In experiments on TiAl (γ, P4/mmm), the shear modulus is 70.1 GPa and the Young's modulus is 175 GPa. At the PBE level, gamma-TiAl (P4/mmm) shows a N(E) within ~0.2 eV of E_F of 0.908 states/eV per atom, an avg. Fermi velocity v_F of 3.694 10⁵ m/s, a VRH shear modulus G of 68.55 GPa, a VRH-averaged elastic modulus E of 171.2 GPa, a second-order elastic constant C11 of 194.8 GPa and a second-order elastic constant C12 of 63.42 GPa.

According to PBEsol, Sn3GeO8 (C2/m) (+3% biaxial strain parallel to (001)) has a longest Sn bond length in the first coordination shell of 2.118 angstrom and a lattice strain perpendicular to the (001) planes of -3.655 %.

According to PBEsol, Sc4InN5 (R-3m) has a cell length a of 3.194 angstrom, a length of lattice vector c of 38.80 angstrom, a calculated density of 5.299 g/cm3, a mean NN distance of 2.241 angstrom, a shortest center-to-vertex distance in the Sc coordination polyhedron of 2.219 angstrom and a longest Sc bond length in the first coordination shell of 2.250 angstrom.

At the SevenNet-l3i5 (machine-learned potential) level, C36 TiCo2 (-2% uniaxial strain parallel to [0001]) shows a total energy per atom referenced to zero strain of 3.093 meV/atom and a uniaxial stress (+ tensile, − compressive) of -4.039 GPa.

According to PBE+D3(BJ), Pt2SSe3 (P3m1) (+1.2% uniaxial strain parallel to [11-20]) (remark: doubtful) has a N(E) within ~0.2 eV of E_F of 0.205 states/eV per atom.

According to PBE, RuMnO4 (Cmmm) (remark: doubtful) has a heat of formation of -1.4 eV atom⁻¹.

According to PBEsol, a two-dimensional (2D) nanosheet of SnPt3S2Se6 (uniaxial Δa/a_0 = -1.6%, with a the shortest lattice vector) has a calculated minimum direct band gap of 0.940 eV.

According to r2SCAN, CoPt2RuSi4 (Pm) has a heat of formation of -0.6 eV atom⁻¹.